Computed values

Q: What does PBEsol give for TiNbMoZn [P4mm]?
A: The E$_{form}$ is -0.15 eV/atom.

Q: What does HSE06 give for rhombohedral F$_{6}$KRh [R-3]?
A: The lowest q = 0 optical phonon frequency ν$_{opt}$ (minus sign if imaginary) is -312.6 cm⁻¹.

Task: estimate the PBEsol+SOC result for monoclinic Gd$_{2}$O$_{7}$Si$_{2}$ [C2/m] (under 20 GPa pressure).
Answer: net spin moment 1.26 μB per atom

Q: What does HSE06 give for rhombohedral Be$_{2}$Se$_{3}$Te$_{2}$Zn$_{3}$ [R3m] (remark: without LO-TO splitting)?
A: The highest-frequency Γ mode without LO–TO splitting is 534 cm⁻¹.

Q: What does PBEsol give for orthorhombic Al$_{4}$CdRhY$_{2}$ [Amm2]?
A: The K$_{0}$ is 93 GPa.

Q: What does GW (G0W0 from r²SCAN) give for double perovskite AgBr$_{6}$Cs$_{2}$Sb [Fm-3m]?
A: The calculated energy band gap is 2.00 eV.
Experimentally, it has a band gap of 1.64 eV (double perovskite, indirect).

Task: estimate the PBEsol result for tetragonal Al$_{5}$CuTi [P4/mmm].
Answer: intrinsic resistivity at 300 K 23.2 μΩ-cm

Q: What does PBEsol give for orthorhombic Al$_{2}$La$_{2}$Sr [Cmmm]?
A: The density ρ is 4.223 g/cm³, the mean nearest-neighbour (NN) spacing is 3.041 Å, the a-axis lattice constant is 4.279 Å, the b-axis lattice constant is 16.92 Å, the cell parameter along the c axis is 4.555 Å and the mean bond length between the Sr site and its 2 nearest neighbours is 3.459 Å.